DFT results

r2SCAN predicts that Fe4Sb4Se3S [P1] has an energy of mixing from FeSbSe and FeSbS in the P21/c structure of 7.568 meV/atom.